r²SCAN run on Sn2GeSi in C2, +2.4% uniaxial strain along [100] finished: longest Si bond length in the first coordination shell = 2.639 Å, mean ε_trans = -0.527 %